Q: What does r2SCAN+rVV10 give for a bilayer of PtSSe (Se-Pt-S from the bottom) on H-MoTe2 in AbA BaC stacking (stacking listed bottom to top, anions in uppercase, layers strained to a common in-plane lattice constant) (remark: not checked against measurements)?
A: The interlayer spacing d (between the facing atomic planes) is 3.366 Å, the electrostatic potential difference (vacuum above minus vacuum below) is -835.9 mV, the rigid-layer shear mode frequency is 14.9 cm⁻¹, the interlayer breathing mode of rigid layers is 25.5 cm⁻¹ and the net electron gain of the top layer from the bottom layer is 3.47 ×10¹² cm⁻².

Task: estimate the optB86b-vdW result for the AbA–BcB stacking of bilayer MoSSe with its Se-Mo-S sheets in Se-to-Se contact (ε$_{xx}$ = ε$_{yy}$ = -4%, atomic planes listed from the bottom, A/B/C for anions and a/b/c for cations) (remark: not checked against measurements; sensitive to the choice of valence shells).
Answer: interlayer spacing d (between the facing atomic planes) 3.291 Å